Computed values

intermetallic Mg₃ZnAl(110) surface (space group No. 12), slab thickness = 12.5 Å by PET-OMat-S (machine-learned potential) => surface energy 0.60 J/m²
titanium hafnium molybdenum carbide (Ti₂Hf₂MoC₅) (space group No. 166), Zr-on-Hf substitution, on 1 of 8 sublattice sites by HISS => density of states within about 0.4 eV of the Fermi level 0.154 states/eV per atom
zirconium platinum germanide (ZrPt₇Ge₂) (space group No. 139), (100) slab, slab thickness = 8.0 Å by rev-vdW-DF2 => work function 5.15 eV
monoclinic Pt₃Si, Bi-on-Si substitution, on 1 of 8 sublattice sites by HSE06 => substitution energy 3.08 eV
intermetallic Ti₂Ru₃RhAl₂ (space group No. 25) by r2SCAN+rVV10 => density of states within about 0.4 eV of the Fermi level 0.333 states/eV per atom
intermetallic Ba₄Sr₂Ca₃ (space group No. 12) by r2SCAN+SOC => density of states within about 0.2 eV of the Fermi level 1.508 states/eV per atom
Mg₆Zn₃HgS₂Te₈ (space group No. 8) by PET-MAD-S 1.6+D3(BJ) (machine-learned potential) => shear modulus (Hill average) 15.78 GPa, Young's modulus (Hill average) 42.01 GPa, highest zone-centre vibration of the computed cell 379.7 cm⁻¹, energy of mixing from Mg3Zn2STe4 and Mg3Hg2STe4 in the R3m structure -3.362 meV/atom, Poisson's ratio (Hill average) 0.332, longitudinal speed of sound in a polycrystal 3.703 km/s
MgZn2Te3 (space group Cc), Br substituting for Te (site 3 of 3), 1 in 18 by r2SCAN => substitution energy 1.17 eV
Ti₃WGeSi₇ (space group No. 3), neutral Si vacancy defect (site 6 of 7), 36-atom simulation cell by HISS => density of states within about 0.4 eV of the Fermi level 0.281 states/eV per atom
WRh3 (space group P63/mmc), Ta substituting for W, 1 in 6 by HSE06 => substitution energy -1.75 eV
Mg₂Ge₂Sb₃As (space group No. 5) by PBEsol => hole mass (harmonic mean over directions) 0.074 m_e, energy of mixing from MgGeAs2 and MgGeSb2 in the I-42d structure 6.651 meV/atom
HfZr₄Se₇Te₃ (space group No. 156) by LDA => formation energy -1.22 eV per atom